Simulation summary

Calculations on FeMn2OsSi8 in #139 with HSE06 (remark: doubtful: the cell and its end members may not have kept one structure) yield a formation energy referenced to the P4/mmm phases of MnFeSi4 and MnOsSi4 of 16.95 meV/atom.